DFT results

| compound | symmetry | case | theory | remark | shortest distance from Cl to the nearest Cl [Å] | shortest distance from Cl to the nearest Cu [Å] | shortest distance from Cl to the nearest Al [Å] | shortest distance from Cu to the nearest Cu [Å] | shortest distance from Cu to the nearest Al [Å] | shortest distance from Al to the nearest Al [Å] |
|---|---|---|---|---|---|---|---|---|---|---|
| CuAl2 | No. 140 | Cl randomly substituted for Al, concentration 4% on the aluminum sublattice, 2.9 per 100 sites overall | DFT-PBEsol | many defects may have changed form on relaxing | 3.18 | 2.35 | 2.31 | 2.39 | 2.41 | 2.64 |